First-principles data

With DFT (r2SCAN), we obtain for Sr2GaGeN (P2_1/m) a net magnetic moment of 0.0 μB/atom.

With DFT-PBE, we obtain for Ta3BN (Pnma) a formation energy of -0.8 eV/atom.